DFT results

compound  space group  functional  result
copper silicide (Cu12Si5)  R32  PET-OMat-S (machine-learned potential)  shear modulus (VRH average) 30.56 GPa; VRH Young's modulus 85.09 GPa; elastic modulus C11 209.0 GPa; elastic modulus C12 110.9 GPa; elastic modulus C13 86.01 GPa; elastic modulus C33 203.3 GPa
KrF3  P21/c  PET-MAD-S 1.6+D3(BJ) (machine-learned potential)  shear modulus (VRH average) 6.61 GPa; VRH Young's modulus 16.47 GPa; Poisson's ratio (Hill) 0.246
intermetallic Cr3FeCo4  P2/m  PET-OMat-S (machine-learned potential)  shear modulus (VRH average) 120.8 GPa; VRH Young's modulus 301.7 GPa; max. Γ phonon freq. (computed cell) 315.5 cm-1; energy relative to the Fmm2 ordering 5.365 meV/atom; Poisson's ratio (Hill) 0.249; isotropic aggregate V_P 6.435 km s⁻¹
intermetallic Sc2WMo  P4mm  MACE-MPA-0 (machine-learned potential)  shear modulus (VRH average) 50.97 GPa; VRH Young's modulus 129.0 GPa; elastic modulus C11 227.0 GPa; elastic modulus C12 38.28 GPa; elastic modulus C13 57.89 GPa; elastic modulus C33 106.2 GPa